First-principles data

Q: What does HSE06 on r²SCAN geometries give for an O atom (neighbours Ga at 1.82 Å (which has 4 O), Ga at 1.84 Å (4 O), Zn at 1.97 Å (3 O); 2.66 Å from the defect) at an O vacancy (charge 0; the missing O was bonded to 2 Ga and 2 Zn; nearest metals Ga at 1.2 Å, Zn at 1.8 Å, Zn at 1.9 Å, Ga at 2.6 Å and Ga at 2.9 Å) in low-density amorphous InGaZnO4 (5.53 g/cm³) (remark: such values missed their lab check; a learned potential made the glass)?
A: The C_Q (e²qQ/h) of ¹⁷O is 4.81 MHz and the quadrupolar asymmetry parameter η_Q is 0.56.